a-SiO₂ surface at a coverage of 4.1 F nm⁻², etch step (*O)2SiF2 + HF(g) + HF(g) → (*O)SiF3 + *OH + HF(g) (HF breaking the Si-O back bond, with a second HF as the proton's relay), at the Si atom initially bonded to two F (1.56, 1.58 Å) and two O (1.60, 1.61 Å), 1.61 Å bond cleaved, 1.45 nm² surface cell
functional: r²SCAN+rVV10
remark: one patch of a glass that a learned potential made; one site of one small amorphous model; the surface is metastable, as it has a lower form
transition-state ZPVE relative to that of the separated reactants: 0.07 eV
zero-point energy correction to the reaction energy from separated reactants to separated products: 0.09 eV